First-principles data

AgFeSc2 in P4/mmm, no. 123 by DFT-HSE06 → density of states within about 0.4 eV of the Fermi level 0.357 states/eV per atom
Ni2Se3 in R-3c, no. 167, (10-11) face, thickness t = 10.0 Å by DFT-r2SCAN → surface energy 0.61 J/m²
La2MgGeO6 in R-3, no. 148, La-site Nb (Nb_La), 1 out of 8 by WC → net spin moment of the cell 2 μB, largest spin moment on one atom 1.499 μB
La8As3PSe4 in R-3m, no. 166, neutral P on the As site (P_As), 32-atom supercell, elemental reference states by r2SCAN+D4+SOC (remark: doubtful: it includes the strain energy of another functional's geometry) → formation energy -0.05 eV
LaFAt2 in R3m, no. 160, freestanding sheet, N = 4 layers by HSE12s (remark: doubtful: the result may have an error that comes from the set-up or the analysis) → ionization energy 6.38 eV
In3AuTi4 in P4/mmm, no. 123, (110) face, thickness t = 6.2 Å by DFT-HSE06 → work function 4.20 eV
GaNi2La2 in P4/mbm, no. 127, Ni-site Co (Co_Ni), 1 out of 12 by DFT-PBEsol → density of states within about 0.4 eV of the Fermi level 0.718 states/eV per atom
Sn4NiLa2 in Amm2, no. 38, (110) face, thickness t = 8.0 Å by r2SCAN+rVV10 (remark: doubtful: it includes the strain energy of another functional's geometry) → surface energy 1.18 J/m²